Computed values

formula; symmetry; system; method; result
ScRhTe; F-43m; +2.25% biaxial strain in the (001) plane; PET-MAD-S 1.6+D3(BJ) (machine-learned potential); volume per atom 20.9 Å^3/atom
M'-type YTaO4; -; +1.5% shear strain between [010] and [100]; PET-MAD-S 1.6 (machine-learned potential); minimum optical phonon frequency ω_min at the Γ point (imaginary modes negative) 119.1 cm^-1